crystal  system  method  remark  WF [eV]
LuLaTe6  sheet, both in-plane lattice constants changed by +1.5%  PBEsol  doubtful  5.17
PdTa2S5Se  sheet  PBEsol  doubtful  5.48
TiMoS4  sheet  r²SCAN  -  6.27
PdTa2Se5  sheet  PBEsol  doubtful  5.04